First-principles data

Task: estimate the r2SCAN+rVV10 result for one Ne atom in glassy Si4O5N2 (at one cell's lowest site, centred 3.2 Å from the nearest atom of the undisturbed glass, closest contact Ne to O 3.20 Å, at rest) (remark: a learned potential made the glass).
Answer: guest harm. vib. freq. (highest, glass fixed) 60 cm^-1, 2nd highest harmonic eigenfrequency of the guest with the glass immobilised 40 cm^-1 and ω_harm of the guest (3rd highest mode, fixed host) 30 cm^-1

Q: What does r2SCAN+rVV10 give for one CH4 molecule in densified a-SiO2 (at one cell's bottleneck, in a ring of 7 Si and 7 O atoms, centred 1.84 Å from the nearest atom of the undisturbed glass, closest contact H to O 1.82 Å, at the transition state) (remark: the glass is a bond-switching model)?
A: The guest harm. vib. freq. (highest, glass fixed) is 3390 cm^-1, the 2nd highest harmonic eigenfrequency of the guest with the glass immobilised is 3270 cm^-1, the ω_harm of the guest (3rd highest mode, fixed host) is 3250 cm^-1, the harmonic wavenumber ν̃ of the 4th highest guest mode in a rigid glass matrix is 3130 cm^-1, the harmonic wavenumber ν̃ of the 5th highest guest mode in a rigid glass matrix is 1600 cm^-1 and the harmonic wavenumber ν̃ of the 6th highest guest mode in a rigid glass matrix is 1590 cm^-1.

Task: estimate the r2SCAN+rVV10 result for one Ne atom in OSG (SiCOH) with one methyl group per Si atom (modeled as Si22C22O33H66) (at one cell's lowest site, centred 2.6 Å from the nearest atom of the undisturbed glass, closest contact Ne to H 2.62 Å, at rest) (remark: the glass is a bond-switching model).
Answer: guest harm. vib. freq. (highest, glass fixed) 60 cm^-1 and 2nd highest harmonic eigenfrequency of the guest with the glass immobilised 40 cm^-1

Task: estimate the r2SCAN+rVV10 result for one H2 molecule in glassy Ga2O3 (at one cell's lowest site, centred 2.41 Å from the nearest atom of the undisturbed glass, closest contact H to O 2.16 Å, at rest) (remark: a learned potential made the glass; for the intact gas, which may also react with the glass).
Answer: guest harm. vib. freq. (highest, glass fixed) 4300 cm^-1, 2nd highest harmonic eigenfrequency of the guest with the glass immobilised 570 cm^-1, ω_harm of the guest (3rd highest mode, fixed host) 470 cm^-1, harmonic wavenumber ν̃ of the 4th highest guest mode in a rigid glass matrix 450 cm^-1, harmonic wavenumber ν̃ of the 5th highest guest mode in a rigid glass matrix 410 cm^-1 and harmonic wavenumber ν̃ of the 6th highest guest mode in a rigid glass matrix 340 cm^-1

Task: estimate the r2SCAN+rVV10 result for one NO molecule in PSG with a 1:8 P:Si atomic ratio (modeled as Si32P4O74) (at one cell's bottleneck, in a ring of 9 Si, 1 P and 10 O atoms, centred 2.04 Å from the nearest atom of the undisturbed glass, closest contact N to O 2.55 Å, at the transition state) (remark: the glass is a bond-switching model; the search can miss sites where the gas takes an electron or reacts).
Answer: guest harm. vib. freq. (highest, glass fixed) 1940 cm^-1, 2nd highest harmonic eigenfrequency of the guest with the glass immobilised 300 cm^-1, ω_harm of the guest (3rd highest mode, fixed host) 240 cm^-1, harmonic wavenumber ν̃ of the 4th highest guest mode in a rigid glass matrix 190 cm^-1 and harmonic wavenumber ν̃ of the 5th highest guest mode in a rigid glass matrix 160 cm^-1

Task: estimate the r2SCAN+rVV10 result for one Ne atom in amorphous SiOCN with 11 at.% H (Si40O40N18C10H14 model) (at one cell's bottleneck, in a ring of 11 Si, 2 C, 2 N and 7 O atoms, centred 2.25 Å from the nearest atom of the undisturbed glass, closest contact Ne to H 2.30 Å, at the transition state) (remark: the glass is a bond-switching model; the top is approximate, as no saddle converged).
Answer: guest harm. vib. freq. (highest, glass fixed) 140 cm^-1 and 2nd highest harmonic eigenfrequency of the guest with the glass immobilised 120 cm^-1

Task: estimate the r2SCAN+rVV10 result for one CO molecule in Si30C10O55H30 model of organosilicate glass (SiCOH) with a methyl-to-silicon ratio of 1:3 (at one cell's lowest site, centred 3.03 Å from the nearest atom of the undisturbed glass, closest contact C to H 2.91 Å, at rest) (remark: the glass is a bond-switching model).
Answer: guest harm. vib. freq. (highest, glass fixed) 2190 cm^-1, 2nd highest harmonic eigenfrequency of the guest with the glass immobilised 100 cm^-1, ω_harm of the guest (3rd highest mode, fixed host) 90 cm^-1, harmonic wavenumber ν̃ of the 4th highest guest mode in a rigid glass matrix 70 cm^-1 and harmonic wavenumber ν̃ of the 5th highest guest mode in a rigid glass matrix 60 cm^-1

Q: What does r2SCAN+rVV10 give for one N2 molecule in amorphous SiBCN with 8 at.% H (Si28B24N54C8H10 model) (at one cell's lowest site, centred 2.71 Å from the nearest atom of the undisturbed glass, closest contact N to H 2.45 Å, at rest) (remark: the glass is a bond-switching model; for the intact gas, which may also react with the glass)?
A: The guest harm. vib. freq. (highest, glass fixed) is 2460 cm^-1, the 2nd highest harmonic eigenfrequency of the guest with the glass immobilised is 190 cm^-1, the ω_harm of the guest (3rd highest mode, fixed host) is 170 cm^-1, the harmonic wavenumber ν̃ of the 4th highest guest mode in a rigid glass matrix is 120 cm^-1, the harmonic wavenumber ν̃ of the 5th highest guest mode in a rigid glass matrix is 90 cm^-1 and the harmonic wavenumber ν̃ of the 6th highest guest mode in a rigid glass matrix is 60 cm^-1.